DFT results

| compound | symmetry | system | method | remark | ²⁹Si isotropic hf coupling (Axx + Ayy + Azz)/3 [MHz] | anisotropic ²⁹Si hyperfine constant b (A∥ = a + 2b) [MHz] |
|---|---|---|---|---|---|---|
| c-Si | - | complex formed by Na at an interstitial site and Zn on a lattice site, charge 0, spin 1/2, about Cs symmetry, nucleus: Si with 4 Si at 2.35 to 2.36 Å, 3.75 Å from the atom with the most spin, mean of 2 alike | DD-PBE0 on HSE06 geometries | probably depends on the cell's size; the isotropic part lacks core polarization | -12.0 | -4.77 |
| 4H-SiC | P63mc | As on Si's site next to Cl on C's site, 4H polytype, charge -1, spin 1/2, on the hexagonal site of C and the hexagonal site of Si, about C1 symmetry, nucleus: Si with 4 C at 1.88 to 1.89 Å, 2.66 Å from the atom with the most spin | HSE06 | the isotropic part lacks core polarization | -16.3 | -1.81 |